First-principles data

r2SCAN on r2SCAN+rVV10 geometries gives a C atom (bonded to 3 H and Si; one of 3 alike) of intact adsorbed SiMe3(OMe) on pristine (010) facet of Pnma NiSi (smallest lattice constant b) (coverage 0.89 per nm²) (remark: the thin slab distorts; the surface is metastable, as it has a lower form) a net Bader charge of the carbon atom in the ground state of -0.81 e, a Bader charge of C with the core hole (hole charge included) of -1.49 e, a Bader electron gain ΔN of the adsorbate in response to core ionization (overestimates the transferred charge) of 0.31 and a CLS_max − CLS_min for C 1s over like atoms (initial state) of 0.21 eV.
r2SCAN meta-GGA predicts that a C_i center in wurtzite AlN [P63mc] (charge +2, atom: C with 1 N at 1.19 Å and 1 Al at 1.92 Å, part of the defect) has a net Bader charge on C in the ground state of 0.67 e.
r2SCAN on r2SCAN+rVV10 geometries gives a C atom (in C4H10AlO; bonded to 3 H and C; one of 2 alike) of reacted AlMe2(OiPr) (split into C4H10AlO (on Mo and O) and CH3 (on Mo)) on O(2×1)/Mo(110) with threefold-hollow adsorption at θ_O = 0.5 (coverage 0.89 per nm²) (remark: other products may be lower) a net Bader charge of the carbon atom in the ground state of -0.04 e and a CLS_max − CLS_min for C 1s over like atoms (initial state) of 0.09 eV.
r2SCAN on r2SCAN+rVV10 geometries predicts that a C atom (in C5H9O2; bonded to H and 2 C) of reacted acetylacetone (enol) (turned into C5H9O2 (with H from the slab, on Si)) on hydrogen-passivated Si(111) surface with one H per outermost Si atom (coverage 0.87 per nm²) (remark: other products may be lower) has a net Bader charge of the carbon atom in the ground state of 0.12 e, a Bader charge of C with the core hole (hole charge included) of -1.24 e and a Bader electron gain ΔN of the adsorbate in response to core ionization (overestimates the transferred charge) of 0.11.